## Ca4Mn3SbO12 in P-1, triclinic
r2SCAN+U results
D(E_F): 0.090 per eV per atom